## ScRuRhSb in F-43m
r²SCAN results
remark: metallic, and in good metals electrons carry most of the heat
bulk over shear modulus: 2.97
longitudinal sound speed: 5.26 km/s
transverse sound speed: 2.53 km/s
mean sound speed: 2.85 km/s
Debye temperature: 334 K
minimum lattice thermal conductivity: 0.89 W/(m K)